Calculated properties

We ran DFT-HSE06 on an interstitial H atom near the interface of a HfO2 layer on Ge(001) (d = 5.3 Å into Ge, interface 2, lower Ge (001)/HfO2, q = +1: bonded to 2 Ge, q = -1: bonded to 1 Ge) (remark: one site in one model; a metastable level; its depth differs with its charge; this method missed its lab check; includes rebonding) and found that its vertical trap level E_T − E_V(Ge) for charge +1 → 0 is 0.76 eV, its ionic relaxation energy in charge state 0 after a vertical transition from charge state +1 is 0.12 eV, its vertical trap level E_T − E_V(Ge) for charge 0 → +1 is 0.38 eV, its ionic relaxation energy in charge state +1 after a vertical transition from charge state 0 is 0.26 eV and its ΔQ (+1/0) is 20.3 amu^½ Å.